First-principles data

1. wurtzite AlN (P63mc), Y on Al's site next to interstitial N, charge +2, spin 1/2, about C1 symmetry, nucleus: Y with 6 N at 2.11 to 3.10 Å, part of the defect, 2.35 Å from the atom with the most spin: PBEsol on HSE06 geometries (remark: the isotropic part lacks core polarization) ⁸⁹Y Fermi contact coupling a_iso 3.01 MHz, ⁸⁹Y dipolar hyperfine coupling constant T (A∥ = A_iso + 2T) -0.77 MHz
2. hafnon (hafnium silicate), complex formed by Y replacing Hf and N replacing O (Y_Hf–N_O), charge 0, spin 1, about Cs symmetry, nucleus: Y with 7 O at 2.19 to 2.38 Å and 1 N at 2.68 Å, part of the defect, 2.68 Å from the atom with the most spin: DD-PBE0 on HSE06 geometries (remark: the isotropic part lacks core polarization) ⁸⁹Y Fermi contact coupling a_iso 0.49 MHz, ⁸⁹Y dipolar hyperfine coupling constant T (A∥ = A_iso + 2T) -1.22 MHz
3. A-type lanthana, complex formed by Zr replacing La and Y replacing La (Zr_La–Y_La), charge 0, spin 1/2, about Cs symmetry, nucleus: Y with 6 O at 2.25 to 2.41 Å, part of the defect, 3.95 Å from the atom with the most spin: PBEsol on HSE06 geometries (remark: this charge is never the stable one; the isotropic part lacks core polarization) ⁸⁹Y Fermi contact coupling a_iso -6.76 MHz, ⁸⁹Y dipolar hyperfine coupling constant T (A∥ = A_iso + 2T) -0.23 MHz
4. cubic yttria, complex formed by an O monovacancy and Al replacing Y (V_O–Al_Y), charge +1, spin 1/2, on the Y site with 6 O at a mean 2.28 Å, about C1 symmetry, nucleus: Y with 5 O at 2.20 to 2.39 Å, 4.04 Å from the atom with the most spin: DD-PBE0 on HSE06 geometries (remark: hardly checked against measurements for such a metal; the orbital term is left out, and may be large; the isotropic part lacks core polarization) ⁸⁹Y Fermi contact coupling a_iso -63.8 MHz, ⁸⁹Y dipolar hyperfine coupling constant T (A∥ = A_iso + 2T) -5.42 MHz